Calculated properties

r²SCAN predicts that KBaY(BO3)2 in R3m, #160 has a hole mass (in the ab plane) of 1.2 m_e and a hole mass (along c) of 42 m_e. r2SCAN+rVV10 predicts that the cesium yttrium zinc bromide CsYZnBr6 in P312, #149 has a hole mass (in the ab plane) of 3.1 m_e. r²SCAN gives CaPb2(BO3)2 in C2/m, #12 a hole mass (along b) of 0.65 m_e, a hole mass (at 2° from a) of 4.2 m_e and a hole mass (at 2° from the normal to the ab plane) of 11 m_e. r2SCAN+U gives Ba4CoTi2O10 in Cmce a hole mass (along b) of 7.2 m_e, a hole mass (along a) of 13 m_e and a hole mass (along c) of 18 m_e. r²SCAN predicts that PbCrTeO6 in C2, #5 has a hole mass (at 21° from [101]) of 2.0 m_e, a hole mass (along b) of 6.8 m_e and a hole mass (at 22° from a) of 9.4 m_e. r2SCAN+rVV10 predicts that SmBi3S6 in P21/m has a hole mass (at 2° from c) of 0.64 m_e, a hole mass (along b) of 1.2 m_e and a hole mass (at 2° from the normal to the bc plane) of 4.3 m_e. r2SCAN+rVV10 predicts that Ti2At3Cl3 in P-62m has a hole mass (in the ab plane) of 6.5 m_e and a hole mass (along c) of 0.61 m_e. r²SCAN predicts that the barium lanthanum silver oxide BaLaAgO3 in P21/m, #11 has a hole mass (along b) of 2.4 m_e, a hole mass (at 6° from a) of 3.0 m_e and a hole mass (at 6° from the normal to the ab plane) of 3.7 m_e. r²SCAN gives Zr2ON2 in C2/m, #12 a hole mass (along b) of 0.73 m_e, a hole mass (at 15° from [10−1]) of 1.7 m_e and a hole mass (at 11° from [101]) of 6.2 m_e. r²SCAN gives GdHSe in P-6m2, #187 a hole mass (in the ab plane) of 0.23 m_e and a hole mass (along c) of 1.4 m_e. r2SCAN+rVV10 gives intermetallic RbKSr2Bi2 in P4mm, #99 a hole mass (in the ab plane) of 3.5 m_e and a hole mass (along c) of 5.8 m_e. r2SCAN+U predicts that the potassium barium tungsten oxide K3Ba2WO6 in P-1, #2 has a hole mass (at 8° from [11−1]) of 9.8 m_e, a hole mass (at 17° from [101]) of 22 m_e and a hole mass (at 22° from [1−1−1]) of 34 m_e. r2SCAN+rVV10 predicts that the bismuth tin sulfide Bi4SnS7 in P21/m, #11 has a hole mass (along b) of 0.57 m_e, a hole mass (at 16° from the normal to the bc plane) of 0.65 m_e and a hole mass (at 16° from c) of 0.96 m_e. r2SCAN+rVV10 gives the sodium neptunium chloride NaNpCl6 in C2/m, #12 a hole mass (along c) of 3.9 m_e, a hole mass (along b) of 7.0 m_e and a hole mass (normal to the bc plane) of 23 m_e. r2SCAN+rVV10 predicts that the lithium promethium terbium telluride Li4PmTb3Te8 in R-3m, #166 has a hole mass (in the ab plane) of 1.3 m_e and a hole mass (along c) of 0.26 m_e. r2SCAN+U predicts that BaCoO2Br in Cmcm, #63 has a hole mass (along c) of 2.8 m_e and a hole mass (along a) of 13 m_e. r²SCAN gives rubidium diuranate in P21/c, #14 a hole mass (at 2° from the normal to the bc plane) of 2.7 m_e, a hole mass (at 2° from c) of 4.0 m_e and a hole mass (along b) of 4.8 m_e. r2SCAN+rVV10 gives Ba4AsPBr2 in P2/m, #10 a hole mass (along b) of 1.6 m_e, a hole mass (at 6° from the normal to the bc plane) of 4.5 m_e and a hole mass (at 6° from c) of 9.6 m_e. r2SCAN+U predicts that the rubidium strontium vanadium fluoride Rb2SrV3F12 in C2/m, #12 has a hole mass (at 16° from the normal to the ab plane) of 3.4 m_e and a hole mass (along b) of 9.7 m_e. r²SCAN predicts that KSbF4 in Pmmn, #59 has a hole mass (along a) of 3.2 m_e, a hole mass (along c) of 4.5 m_e and a hole mass (along b) of 42 m_e. r²SCAN predicts that Cu2MgSiTeSe3 in Cm, #8 has a hole mass (along b) of 0.34 m_e, a hole mass (at 10° from the normal to the ab plane) of 1.1 m_e and a hole mass (at 10° from a) of 4.3 m_e. r2SCAN+U predicts that CoPtF6 in P-31c has a hole mass (in the ab plane) of 9.6 m_e and a hole mass (along c) of 6.9 m_e. r²SCAN predicts that Ca2ZrTiSi2O10 in P-1, #2 has a hole mass (at 5° from [111]) of 2.2 m_e, a hole mass (at 20° from [11−1]) of 3.5 m_e and a hole mass (at 17° from [1−10]) of 9.7 m_e. r2SCAN+rVV10 gives Rb5SrNbP4 in Cc a hole mass (at 14° from [10−1]) of 2.5 m_e, a hole mass (along b) of 4.5 m_e and a hole mass (at 22° from the normal to the ab plane) of 5.0 m_e.